Simulation summary

| Compound | Symmetry | Case | Theory | Remark | Result |
|---|---|---|---|---|---|
| coherently strained Al on Ir(111) | - | 1 monolayer | r²SCAN+rVV10 | - | electron work function 4.55 eV; nearest-neighbor distance from the first layer to substrate Ir 2.61 Å; mean Bader charge per first-layer atom 1.13 e; magnitude of the topmost atomic layer's Hirshfeld magnetic moment per atom (spin only) 0.00 Bohr magnetons |
| initially bare Cu(111), after adsorbing 18.2 Cl per nm² | - | 0.66 nm² cell | RPBE//r²SCAN+rVV10 | a rebuilt layer, which a real surface needn't reach; r2SCAN+rVV10 missed its lab check on level shifts; r2SCAN+rVV10's magnetism here may be an artefact | electron work function 5.68 eV; work function change relative to the unmodified surface 1.02 eV |
| Ru | P6_3/mmc, hexagonal | freestanding 1.17-nm-thick (10-10)-oriented thin film, 10 atomic layers, both faces Ru-terminated and cut 0.78 Å above the next layer | PBEsol on rescaled r²SCAN geometries | this method missed its lab check on elements' work functions | Φ 4.91 eV |
| CoSi | P2_13, cubic | freestanding 0.66-nm-thick (100)-oriented thin film, 12 atomic layers, both faces Co/Si-terminated and cut 0.87 Å above the next Co/Si layer | DFT (r2SCAN) | this method missed its lab check on elements' work functions; magnetic here, unlike the bulk, perhaps spuriously | Φ 4.61 eV |